Computed values

When Ti(HCl)(NH)Cl₂* dissociation into Ti(NH)Cl₂* and HCl* on the N/Ti-terminated TiN(100) surface is calculated with harmonic transition-state theory on optB88-vdW//rev-vdW-DF2 (remark: the same calculation in rev-vdW-DF2 missed its lab check on barriers; freeing the products takes more than this barrier; a reactant or product has no intact minimum), the log10 of the forward rate constant in s⁻¹ at 200 °C is 11.8, the log10 of the forward rate constant in s⁻¹ at 300 °C is 12.1 and the log10 of the forward rate constant in s⁻¹ at 400 °C is 12.2.

We ran HSE06 (relaxed in HSE06) on H interstitial in amorphous In-Ga-Zn-O (In:Ga:Zn = 3:1:1) (168-atom sample no. 1) (remark: a learned potential made the glass; the activation energy is too high, to judge by measurements) and found that its long-range Em from the lowest-energy site in the +1 charge state is 1.29 eV.

When the reaction AlH(CH3)2Cl* + Cu* → AlH(CH3)Cl* + Cu(CH3)* on Al-terminated θ-CuAl2(001) is calculated with RPBE//rev-vdW-DF2 (remark: an adsorbate has partly split; the surface itself rearranges; further bonds break past the saddle), the E_act vs. separately adsorbed reactants is 0.91 eV.

We ran HSE06 on r2SCAN geometries on an O atom (bonded to 3 Ga at 1.85 to 1.99 Å) (the higher in coupling of 2 such) in amorphous In-Ga-Zn oxide (In:Ga:Zn = 2:2:1) (defect-free, quenched sample 7) (remark: such values missed their lab check; a learned potential made the glass) and found that its ¹⁷O quadrupolar coupling constant C_Q is 5.92 MHz.